r2SCAN meta-GGA run on Ni₂ZrSi₃ (space group I4/mmm, #139) finished: modulus of rigidity = 105 GPa, Young's modulus (Y) = 262 GPa
HSE06 hybrid DFT run on Sr₄GeN₄ (space group C2/c, #15) finished: calculated bandgap energy = 1.98 eV